{"formula": "CsCl-type PrCd (111)/monoclinic ZrO2 (110) interface", "xc": "r²SCAN+rVV10", "shortest film–substrate distance [angstrom]": 2.34, "dipole-induced potential shift at the interface [eV]": -0.00440}
{"formula": "body-centered tetragonal In (110)/cubic C (100) interface, coincidence cell 3", "xc": "r²SCAN+rVV10", "shortest film–substrate distance [angstrom]": 2.21}